With DFT-r2SCAN, we obtain for LaMg5Pt2 (space group Immm) an E_f of -0.7 eV/atom.

Calculations on Y3Ir7B2 (space group R-3m) with DFT-r2SCAN yield an Y 4d projected DOS at the Fermi level (states/eV per Y atom) of 0.60, an Ir 5d projected DOS at the Fermi level (states/eV per Ir atom) of 0.91 and a B 2p projected DOS at the Fermi level (states/eV per B atom) of 0.36.

Calculations on Hg3ZnCl8 (space group R-3m) with r²SCAN+SOC yield a spin-orbit-induced spin splitting in the valence band of 0.00 meV, an α (VB spin splitting) of 0.00 eV Å, a magnitude of the conduction-band spin splitting of 0.00 meV and a spin-splitting parameter α of the conduction band of 0.00 eV Å.

Calculations on Y2Ru2In (space group P4/mbm) with DFT-r2SCAN yield an intraband plasma frequency of 2.99 eV, an RMS Fermi velocity of 3.65 ×10⁵ m/s, a ρ·λ of 24.1 ×10⁻¹⁶ Ω m², a lowest free-carrier plasma energy of 2.62 eV, a plasma frequency along the direction where it is highest of 3.61 eV and a ρλ along the most favorable axis of 18.5 ×10⁻¹⁶ Ω m².

With DFT-r2SCAN, we obtain for Zr2NiAu (space group Amm2) (remark: metallic, and in good metals electrons carry most of the heat) a Pugh ratio (K/G) of 4.49, a compressional wave velocity of 4.41 km s⁻¹, a v_t of 1.83 km s⁻¹, an average acoustic velocity of 2.07 km s⁻¹, a Θ_D of 232 K and a minimal lattice thermal conductivity (k_min) of 0.64 W m⁻¹ K⁻¹.

With DFT-r2SCAN, we obtain for HfPd4Al3 (space group R-3m) a density of states at the Fermi level with spin-orbit coupling of 0.44 per eV per atom.

Calculations on Li2PaMoO6 (space group P-1) with r²SCAN shifted to the HSE06 gap yield a real part of the refractive index at 589 nm with the electric field 12° off the b axis of 1.74, a refractive index approximately perpendicular to (001) at a wavelength of 589 nm of 1.95 and a 589 nm refractive index along an indicatrix axis inclined at 39° to a of 1.97.

With DFT-r2SCAN, we obtain for RhPdPt2 (space group R-3m) a magnitude of m_s(Rh) with SOC of 0.88 μ_B, a magnitude of m_s(Pd) with SOC of 0.28 μ_B, a magnitude of m_s(Pt) with SOC of 0.33 μ_B and a total spin magnetic moment with spin-orbit coupling of 1.77 μB per formula unit.

With DFT-r2SCAN, we obtain for LaCo2Zn2 (space group C2/m) a maximum sphere-projected spin moment of 1.43 μ_B.

Calculations on C10H14Br2ClN (space group P-1) with r²SCAN+rVV10 yield a shear elastic modulus of 4.4 GPa, an E-modulus of 11.7 GPa, a Poisson's coefficient ν of 0.34, a ρ_calc of 1.94 g/cc, a bulk modulus of 11.2 GPa and a universal elastic anisotropy index of 5.6.

With r²SCAN+rVV10, we obtain for Hg3PuS2Cl6 (space group C2/m) a μ_Pu of 3.86 μ_B.

With r²SCAN+U, we obtain for Co2Mn3O8 (space group Pmn21) an effective electron mass in the a direction of 1.4 m_e, an electron effective mass along c of 2.1 m_e and a m_e* along b of 3.9 m_e.

Calculations on La3CS2 (space group C2/c) with DFT-r2SCAN yield an average volume per atom of 24 Å3/atom.

Calculations on LiO2 (space group P21/c) with DFT-r2SCAN yield an electron occupation of the 2p subshell per oxygen atom of 4.3 and an occupied O 2p band center relative to the Fermi level of -4.79 eV.

Calculations on CsCeO(AsO4) (space group C2/c) with DFT-r2SCAN yield an E_f of -2.4 eV/atom.

With DFT-r2SCAN, we obtain for TiCoIrSn (space group F-43m) an energy above the convex hull of 1 meV per atom, a cohesive energy of 5.49 eV/atom, a ρ_calc of 11.42 g/cc and a formation energy per atom including spin-orbit coupling of -0.534 eV/atom.